First-principles data

compound; symmetry; case; functional; remark; result; measured
Ga5N4Sb; Cm, monoclinic; -; r2SCAN; -; minimum optical phonon frequency ω_min at the Γ point (imaginary modes negative) 57.33 cm-1; -
Sc5N4; R-3m; -; PET-OMAD-S (machine-learned potential); doubtful: it includes the strain energy of another functional's geometry; E_form -1.88 eV/atom; -
CaZnO2; R-3m; on the lattice of SrZnO2; LDA; -; theoretical bandgap energy 2.01 eV; -
CaSnO3; Cmcm, orthorhombic; -; QSGW; -; theoretical bandgap energy 5.68 eV; CaSnO3 (orthorhombic perovskite, Pnma): band gap = 4.4 eV